Simulation summary

SiH2F2* ⟶ SiH2F* + F* at the Si-terminated (011) facet of IrSi (lattice constants b < a < c); harmonic transition-state theory on rev-vdW-DF2 (remark: this method missed its lab check on barriers; the path may rise further; only an estimate, as no saddle converged); lg(k_fwd/s⁻¹) at 200 °C: 6.6; lg(k_fwd/s⁻¹) at 300 °C: 7.4; lg(k_fwd/s⁻¹) at 400 °C: 8.1; log10(k_rev/s⁻¹) at 300 °C, per site at unit coverages: -4.6; log10 γ at 300 °C, γ = reaction probability per gas-surface collision: -5.5
aqueous oxidation of the Si-Si bond of SiH2(OH)-Si(SiH3)(GeH3)2 (a cluster model of SiGe) by HO2⁻, 3 extra explicit H2O, [etchant] = 1 M, multistep oxidation pathway; ωB97M-V/SMD//B3LYP-D4 (remark: this method missed its lab check); gas-phase electronic contribution to ΔG‡ at 25 °C: -9.9 kJ/mol; continuum solvation contribution to the Gibbs energy of activation at 25 °C: 36.5 kJ/mol; zero-point energy contribution to the Gibbs free energy of activation at 25 °C: -1.8 kJ/mol; thermal enthalpy term in the activation free energy at 25 °C: -0.8 kJ/mol; entropic component of the activation free energy (−TΔS, 25 °C): 3.9 kJ/mol